Calculated properties

scandium rhodium germanide Sc2RhGe2 in P4/mbm by r2SCAN meta-GGA → volume-normalised absorption cross-section of a small spherical particle in water over 400–700 nm 12 μm²/μm³, volume-normalised absorption cross-section of a small spherical particle in water over 700–1350 nm 5.6 μm²/μm³
Sc3Pt4In intermetallic in R-3m by r2SCAN meta-GGA → volume-normalised absorption cross-section of a small spherical particle in water over 400–700 nm 27 μm²/μm³, volume-normalised absorption cross-section of a small spherical particle in water over 700–1350 nm 4.7 μm²/μm³